Simulation summary

| crystal | system | method | remark | Ru 3d5/2 CLS relative to the substrate component [eV] |
|---|---|---|---|---|
| bare RuAl(110) surface | surface Ru atom (bonded to 6 Al and 4 Ru, and to N and Sn of the adsorbate; 0.2 Å above the adsorbate-free surface's top heavy atom; one of 2 alike) beside intact adsorbed Sn(NMe2)4, coverage 1.00 per nm² | RPBE ΔSCF on r2SCAN+rVV10 geometries | its lab check passed, but had no case like this; partly dissociated, with a bond stretched by over 18%; at best metastable, as a reacted form is lower | 0.41 |